- AlCu in P-6m2, -2% uniaxial strain along [1-100]: EAM (force field) energy relative to the unstrained cell 2.222 meV/atom, uniaxial stress, positive in tension -2.887 GPa
- W3MoIr2Cu2 in Pm, -1.5% biaxial strain in the (010) plane: r²SCAN longest distance from Cu to its first shell of neighbours 2.775 Å, strain normal to the (010) plane 0.986 %